A Cl atom (in a molecule with no bond to the surface; bonded to 3 F) of intact adsorbed ClF3 on amorphous InGaZnO4 with a surface OH density of 6.9 nm⁻² (areal coverage of 0.86 per square nanometer) was studied in r2SCAN+rVV10 (remark: one small patch, and a learned potential made the glass; the surface is metastable, as it has a lower form; at best metastable, as a reacted form is lower), where its minimum Cl–F bond length equals 1.69 Å, its distance from Cl to its farthest bonded F neighbor equals 1.88 Å and its vertical offset Δz from the highest non-H atom of the pre-adsorption surface equals 0.3 Å.